amorphous Si3N4, interstitial C by HSE06 hybrid DFT (remark: this method failed its lab check in oxides; a learned potential made the glass) -> standard deviation over sites of the +1/-2 transition level above the valence band edge 0.30 eV
amorphous InGaZnO4, Mo on In's site by HSE06 hybrid DFT (remark: this method failed its lab check; a learned potential made the glass) -> standard deviation over sites of the +3/+2 transition level above the valence band edge 0.52 eV